DFT results

AlH$_{3}$F(ads) → AlH$_{3}$(ads) + F(ads) on Al-terminated γ-TiAl(110); rev-vdW-DF2 (remark: the barrier may be far too high, as the path may not begin at the reactant's lowest pose); TS Al···F distance (bond cleavage): 3.32 angstrom; ν‡ (magnitude of the imaginary frequency, fixed slab): 83 cm^-1; net QTAIM charge on the adsorbate in the transition state: -1.95 e; ΔE$_{ZPE}$‡ for the forward reaction: -0.02 eV
surface reaction Al(CH$_{3}$CH(CH$_{2}$)CH$_{3}$)F$_{2}$(ads) → Al(CH$_{3}$CH(CH$_{2}$)CH$_{3}$)F(ads) + F(ads) on CoAl(110) with Al/Co termination; rev-vdW-DF2; TS Al···F distance (bond cleavage): 2.69 angstrom; ν‡ (magnitude of the imaginary frequency, fixed slab): 104 cm^-1; net QTAIM charge on the adsorbate in the transition state: -0.49 e; ΔE$_{ZPE}$‡ for the forward reaction: 0.01 eV
Al(CH$_{3}$)$_{2}$ClF(ads) → Al(CH$_{3}$)$_{2}$Cl(ads) + F(ads) on Al-terminated RuAl(100); rev-vdW-DF2; TS Al···F distance (bond cleavage): 3.17 angstrom; ν‡ (magnitude of the imaginary frequency, fixed slab): 81 cm^-1; net QTAIM charge on the adsorbate in the transition state: -1.27 e; ΔE$_{ZPE}$‡ for the forward reaction: -0.01 eV
the reaction AlF2* → AlF* + F* on Mo(111); rev-vdW-DF2; TS Al···F distance (bond cleavage): 2.55 angstrom; ν‡ (magnitude of the imaginary frequency, fixed slab): 102 cm^-1; net QTAIM charge on the adsorbate in the transition state: -0.35 e; ΔE$_{ZPE}$‡ for the forward reaction: -0.02 eV
AlClF(ads) → AlCl(ads) + F(ads) on Al-terminated Al$_{3}$Ta(110); rev-vdW-DF2; TS Al···F distance (bond cleavage): 2.46 angstrom; ν‡ (magnitude of the imaginary frequency, fixed slab): 118 cm^-1; net QTAIM charge on the adsorbate in the transition state: -0.78 e; ΔE$_{ZPE}$‡ for the forward reaction: -0.03 eV
AlH(CH$_{3}$)$_{2}$F* dissociation to AlH(CH$_{3}$)$_{2}$* + F* on the RhAl(110) surface exposing both Al and Rh; rev-vdW-DF2; TS Al···F distance (bond cleavage): 2.93 angstrom; ν‡ (magnitude of the imaginary frequency, fixed slab): 73 cm^-1; net QTAIM charge on the adsorbate in the transition state: -0.51 e; ΔE$_{ZPE}$‡ for the forward reaction: -0.03 eV
the reaction AlH3F* → AlH3* + F* on Al/Ir-terminated IrAl(110); rev-vdW-DF2; TS Al···F distance (bond cleavage): 3.27 angstrom; ν‡ (magnitude of the imaginary frequency, fixed slab): 20 cm^-1; net QTAIM charge on the adsorbate in the transition state: 0.03 e; ΔE$_{ZPE}$‡ for the forward reaction: -0.04 eV